Calculated properties

Crystal, Symmetry, Case, Theory, Remark, Average electron effective mass [m0], expt.
beta-tridymite SiO2, -, -, PBEsol+D3, -, 2.38, "SiO2 (amorphous): electron mass = 0.5 m_e (film, tunnelling effective mass, thermally grown thin oxide, Fowler-Nordheim tunnelling)"
trigonal BeZn2SeTe2, "P3m1, trigonal", -, HSE, -, 0.16, -
monoclinic Na4Au2I5Cl, "C2/m, monoclinic", -, AM05, -, 0.26, -
AgGaTe2, I-42d, -, GGA-PBEsol, doubtful: the gap is so narrow that the bands may be inverted, 0.04, -
orthorhombic ZrO2, "Pnma, orthorhombic", -, r2SCAN+rVV10, -, 0.77, -
Ga2B2P3Sb, R3m, -, LAK, -, 0.25, -
rhombohedral HfTiNi2Si2, "R3m, rhombohedral", -0.5% equibiaxial strain in (0001), HSE, -, 0.57, -
rhombohedral La3Au3AsP2H3, "R3, rhombohedral", -, WC, -, 0.16, -
orthorhombic SiS2, "C222_1, orthorhombic", -, AM05, -, 0.95, -
trigonal KNaPH, "P3m1, trigonal", -, r2SCAN+D3(BJ), -, 0.31, -
WMoO6, -, "sheet, -0.8% biaxial strain in its plane", HSE12s, -, 0.47, -
trigonal HfP2O6F2, "P-3m1, trigonal", -, mBEEF, -, 0.99, -
rhombohedral Cd6ZnS2Se5, "R3m, rhombohedral", "(0001) in-plane biaxial strain of -3.6%, no out-of-plane cell relaxation", r²SCAN, -, 0.12, -
cubic H8N2ClF, "F-43m, cubic", under 7.5 GPa pressure, r²SCAN, -, 0.43, -
trigonal SiC, "P3m1, trigonal", -1% uniaxial deformation along [1-100], GGA-PBEsol, -, 0.35, unstrained SiC (phase not stated): electron mass = 0.6 m_e
orthorhombic La4PtO8, "Cmmm, orthorhombic", under 6 GPa pressure, r²SCAN, -, 0.57, -